Calculated properties

With B3LYP-D4/C-PCM with 12 explicit outer waters, we obtain for the [Sc(SO4)2(H2O)4]⁻ anion in water (pentagonal bipyramidal, singlet, ligand bound by 3 sulfuryl O; ligand, in any protonation state: sulfate) a mean r(Sc–O) to the ligand's sulfuryl O of 2.158 Å, a Sc–water bond distance (avg.) of 2.208 Å, a number of H-bonds donated to outer-shell waters of 5 and a number of H-bonds accepted from outer-shell waters of 11.